First-principles data

Crystal & Symmetry & Case & Method & Remark & Result \\
\hline
the aqueous cleavage of the Si-Si bond of Si(OH)-Si at a corner of a ten-atom cage cut from silicon and capped with H, as on a (111) face (a cluster model of silicon) by OH⁻ & - & 3 further explicit waters, etchant at 1 mol/L, associative path & r2SCAN-D4/SMD//B3LYP-D4 & this method missed its lab check; the change with temperature is unreliable & log10 of the Eyring rate per bond in s⁻¹ (80 °C, 1 mol/L of etchant) 3.3 \\
hydroxylated monoclinic HfO2(001), with 7.6 bridging OH per nm² & - & band of the antisymmetric Hf-O stretch of O bonded to three Hf (mixed with the bend of OH bonded to two Hf; the highest in wavenumber of 3 such; one mode per cell) at the reacting site after the step O-H* + O-HfCl3* → (O)2HfCl2* + HCl (earlier: HfCl4 binds at O-H and loses Cl as HCl; one surface proton had also moved), 1.1 nm² cell & r2SCAN+rVV10 & the product may have lower forms & mean length of the stretching bonds 1.984 Å; Cartesian force constant between the bond's two atoms (along the bond) 15.1 eV/Å²; share of the named motion in the band 56 % \\
zinc-blende CdTe & F-43m & Ru on Cd's site, net spin 1 μB at charge +1 and 2 μB at charge 0, in a metastable form at charge 0 & HISS & a lower electronic state was found; such values missed their lab check & emission width at 0 K (electron capture at charge +1) 0.12 eV \\
amorphous In-Ga-Zn oxide (In:Ga:Zn = 1:4:1) & - & O atom (bonded to 1 In and 2 Ga at 1.81 to 2.20 Å), defect-free, quenched sample 4 & HSE06 on r2SCAN geometries & such values missed their lab check; a learned potential made the glass; the sign means little, as η is near 1 & quadrupole coupling C_Q of ¹⁷O -4.98 MHz \\
amorphous In-Zn-O with In:Zn = 2:1 & - & O atom (bonded to 3 In; 3.04 Å from the defect) at an O vacancy holding one H (charge -1; as H on metal; the missing O was bonded to 3 In and 1 Zn; nearest metals In at 1.8 Å, In at 2.3 Å, Zn at 2.7 Å, In at 3.7 Å and In at 3.8 Å) & HSE06 on r2SCAN geometries & such values missed their lab check; a learned potential made the glass; it may ionize in a larger cell; metals trap two of the electrons, and in HSE06 such forms are almost never as stable as charge +1 & quadrupole coupling C_Q of ¹⁷O 4.63 MHz \\
reaction Al(CH3CH(CH2)CH3)* + H* → Al* + CH3CH(CH3)CH3* on Al-terminated D023-ZrAl3(110) & - & - & harmonic transition-state theory on optB88-vdW//rev-vdW-DF2 & the same calculation in rev-vdW-DF2 missed its lab check on barriers & log10 of the forward rate constant in s⁻¹ (200 °C, per site at unit coverages) -6.9; log10 of the forward rate constant in s⁻¹ (300 °C, per site at unit coverages) -3.4; log10 of the forward rate constant in s⁻¹ (400 °C, per site at unit coverages) -0.9; log10 of the backward rate constant in s⁻¹ (300 °C, per site at unit coverages) -4.7 \\
normal La-O bond near the interface of a-La₂O₃ on a-SiO₂ & - & 0.1 Å into the amorphous SiO2 from interface 1, total charge 0, reaction: La-O + H2O → La-OH + H-O & DFT (r2SCAN) & one path at one site in one model; the bonds that change differ from those named; an end point may not be fully relaxed; not checked against measurements & forward barrier 2.72 eV; reverse barrier 0.16 eV; reaction energy (final less initial state) 2.56 eV \\
β-Si₃N₄ & P6₃/m, No. 176 & Al–B complex (Al_Si–B_Si), charge -1, spin 1/2, about Cs symmetry, nucleus: B with 4 N at 1.59 to 1.63 Å, part of the defect, 1.63 Å from the atom with the most spin & r2SCAN on HSE06 geometries & in a test radical the isotropic part was over 25% off the all-electron value & isotropic ¹¹B hyperfine coupling a -20.8 MHz; axial ¹¹B hyperfine coupling b (A∥ = a + 2b) 1.90 MHz \\